DFT results

transition-state theory on HSE06-D3(BJ)//r2SCAN+rVV10 predicts that bis(2,4-dimethylpentadienyl)ruthenium adsorbed on AlN(0001) with 0.75 ML NH2 + 0.25 ML NH3 on the surface Al atoms (1.00 nm² cell) (remark: not checked against measurements; the polar slab has an unscreened field) has a Arrhenius activation energy of molecular desorption (250 °C) of 0.62 eV, a log10 of the rate constant of molecular desorption in s⁻¹ (150 °C) of 10.0, a log10 of the rate constant of molecular desorption in s⁻¹ (250 °C) of 11.4, a log10 of the rate constant of molecular desorption in s⁻¹ (350 °C) of 12.3 and a log10 of the rate constant of molecular desorption in s⁻¹ (450 °C) of 13.0.